Crystal, Case, Functional, Remark, Result
h-boron nitride, "substitutional C on the N site, net magnetization 1 μB (q = 0), 0 μB (q = -1)", r²SCAN + one-dimensional multiphonon theory with HSE06 coupling, "from an extrapolated curve; other routes probably dominate; such values missed their lab check badly, and real capture can be far faster", σ_p(T = 300 K) for direct multiphonon capture of a hole at a defect of charge -1 3.1e-18 cm²
diamond cubic silicon, "Pt interstitial defect, net magnetization 1 μB (q = +1), 0 μB (q = 0)", HSE06 + one-dimensional multiphonon theory, "from an extrapolated curve; such values missed their lab check badly, and real capture can be far faster", "σ_p(T = 300 K) for direct multiphonon capture of a hole at a defect of charge 0 2.1e-14 cm²; σ_p(T = 450 K) for direct multiphonon capture of a hole at a defect of charge 0 1.6e-14 cm²; hole capture coefficient C_p at room temperature by direct multiphonon capture, initial charge state 0 3.2e-07 cm³/s; activation energy of the hole capture cross section near 300 K for charge state 0 -0.02 eV"
α-alumina, "O vacancy next to an O vacancy, net magnetization 0 μB (q = 0), 1 μB (q = -1)", HSE06 + one-dimensional multiphonon theory, "such values missed their lab check badly, and real capture can be far faster", "electron trapping cross-section at room temperature, direct multiphonon mechanism, trap charge 0 before capture 8.7e-14 cm²; electron trapping cross-section at 150 K, direct multiphonon mechanism, trap charge 0 before capture 1.3e-13 cm²; electron trapping cross-section at 450 K, direct multiphonon mechanism, trap charge 0 before capture 6.5e-14 cm²; nonradiative electron capture coefficient at room temperature, direct multiphonon emission, for a center initially in charge state 0 1.6e-06 cm³/s; local Arrhenius activation energy of the electron-capture cross-section σ_n at about 300 K, trap charge 0 before capture -0.02 eV"
m-hafnium oxide, "N interstitial defect next to substitutional Ti on the Hf site, net spin moment: 0 μB for charge +1, 1 μB for charge 0, metastable defect configuration for charge +1", r²SCAN + one-dimensional multiphonon theory with HSE06 coupling, "one charge is never the lowest (negative U); the host also self-traps holes; depends on where the coupling is taken; such values missed their lab check badly, and real capture can be far faster", σ_p(T = 300 K) for direct multiphonon capture of a hole at a defect of charge 0 1e-14 cm²